| Crystal | System | Functional | Remark | log10(D [cm²/s]) (q = +1, T = 100 °C) | log10(D [cm²/s]) (q = +1, T = 200 °C) | log10(D [cm²/s]) (q = +1, T = 300 °C) | log10(D [cm²/s]) (q = +1, T = 400 °C) |
|---|---|---|---|---|---|---|---|
| H_i in low-density a-InGaZnO₄ (ρ = 5.53 g/cm³) | number of atoms: 168, sample index: 7 | HSE06 (relaxed in HSE06) + transition-state theory with r2SCAN prefactors | a learned potential made the glass; the activation energy is too high, to judge by measurements | -17.0 | -13.7 | -11.5 | -10.0 |